DFT results

Formula; Method; Mean atomic volume [Å³/atom]
alpha-trigermanium tetranitride; r²SCAN; 12